Computed values

Q: What does r2SCAN+D3(BJ) give for TiMoReS6 (No. 8)?
A: The V/N is 18 A^3/atom.

Q: What does DFT-PBEsol give for BaPtO3 (No. 63)?
A: The calculated lowest direct band-gap energy E_dir is 0.617 eV.